| formula | space group | system | method | remark | result |
|---|---|---|---|---|---|
| B2 AlIr | - | - | RPBE + Boltzmann transport | the same calculation in r2SCAN missed its lab check | electron mean free path at 295 K, as ρλ over the phonon-limited resistivity 62.9 nm; current-weighted electron mean free path at 295 K 104 nm |
| gas-phase dissociative ionization e⁻ + AlEt3 → AlEt2 + C2H5⁺ + 2 e⁻ | - | - | CCSD(T)//ωB97X-D3(BJ) | not checked against measurements | thermochemical threshold energy at 0 K 11.38 eV |
| β-Si3N4(0001) terminated with 6.0 NH2 and 6.0 NH groups per nm² | - | reaction N-AlMe2* + NH3 + NH3 → N-AlMe(NH2)* + CH4 + NH3 (co-reactant's ligand exchange; following N-H* + AlMe3 → N-AlMe2* + CH4; the grafted Al is bonded to one N and two NH2 of the surface), surface supercell of 1.50 nm² | r2SCAN+rVV10 | other bonds change too | zero-point correction to the reaction energy (from the separated reactants to the separated products) 0.00 eV |
| Ru_W in a-W64B20N16 | - | mean across local environments, one per site | DFT (r2SCAN) | a learned potential made the glass | Bader charge of Ru -0.27 e; Bader volume of Ru 14.8 Å³; magnetic moment of Ru 0.0 μB; distance from Ru to its nearest atom 2.12 Å |
| amorphous ternary oxide containing gallium and zinc in a mole ratio of 1 to 5 | - | O atom (bonded to 1 Ga and 3 Zn; to 1 Ga and 2 Zn without the defect; 3.61 Å from the defect) at an O vacancy (charge +2; the missing O was bonded to 1 Ga and 3 Zn; nearest metals Zn at 2.3 Å, Zn at 2.4 Å, Ga at 2.7 Å, Zn at 2.7 Å and Zn at 3.2 Å) | LAK on r2SCAN geometries | such values missed their lab check; a learned potential made the glass; the sign means little, as η is near 1 | quadrupole coupling C_Q of ¹⁷O -3.09 MHz |
| single F adatom on one-layer WSe2 | - | - | r2SCAN+rVV10 | - | distance to the nearest Se atom (at its lowest site) 2.02 Å; height above the clean surface's outermost atom (at its lowest site) 1.74 Å; Bader charge (at its lowest site) -0.59 e; magnitude of its Hirshfeld spin moment (at its lowest site) 0.28 μB |
| AsNiSe | P2_13 | after r2SCAN structural relaxation | DFT (r2SCAN) | - | mean Fermi velocity 4.16 ×10⁵ m/s |
| (10-10) 180° domain wall in wurtzite Al0.833Mg0.083Hf0.083N | - | zigzag inversion domain boundary (IDB*), single random configuration of 216 sites | r2SCAN on r2SCAN+rVV10 geometries | not checked against measurements | wall energy 205 mJ/m² |
| otherwise H-passivated 4H-SiC(000-1) surface with bilayer-high steps | - | reaction C2H2(g) → C2H2* (addition to dangling bonds; one C atom bonds to each site) at an atom of a step's edge and a top atom bonded to it (bare Si and bare C), surface supercell of 2.62 nm² | r2SCAN+rVV10 | - | C-Si distance at the transition state (a bond that the reaction forms) 2.24 Å; C-C distance at the transition state (a bond that the reaction forms) 2.72 Å; lower bound on the transition state's imaginary frequency 209 cm-1 |
| alpha-quartz SiO2 | P3221 | C on Si's site next to interstitial H, charge 0, spin 1/2, about C1 symmetry, nucleus: Si with 4 O at 1.60 to 1.65 Å, 2.67 Å from the atom with the most spin | r2SCAN on HSE06 geometries | this charge is never the stable one; the isotropic part lacks core polarization | isotropic ²⁹Si hyperfine coupling a -14.7 MHz; axial ²⁹Si hyperfine coupling b (A∥ = a + 2b) -1.88 MHz |
| a-HfO2 (6.7 OH/nm²) | - | reaction O-H* + Hf(MeCp)2Me(OMe) → O-Hf(MeCp)2(OMe)* + CH4 (Hf(MeCp)2Me(OMe) = methoxo(methyl)bis(methylcyclopentadienyl)hafnium) at a full inhibitor layer of (dimethylamino)trimethylsilane (bound by SiMe3(NMe2) + H* → SiC3H9* + C2H7N; 2.5 per nm²), 1.19 nm² surface unit cell, gas-phase pressure of 10 Pa | transition-state theory on optB88-vdW//r2SCAN+rVV10 | not checked against measurements; a spectator ligand has slipped on or left its metal; one patch of a glass that a learned potential made; with estimated vibrations | log10 of the rate constant of the reaction from the adsorbed state in s⁻¹ (250 °C) -13.2 |
| amorphous In-Ga-Zn oxide (In:Ga:Zn = 2:1:1) | - | In atom (bonded to 5 O at 2.10 to 2.23 Å), defect-free, quenched sample 1 | r2SCAN with semicore states | such values missed their lab check, which had only other elements; a learned potential made the glass; the sign means little, as η is near 1 | quadrupole coupling C_Q of ¹¹⁵In -50 MHz |